Computed values

According to rev-vdW-DF2, H* + Ta(C2H5)F4* → C2H6* + TaF4* on Al-terminated Al3Ta(110) (remark: this method puts whole depositions too far uphill) has an energy change of the surface reaction, each species adsorbed on its own of -0.66 eV.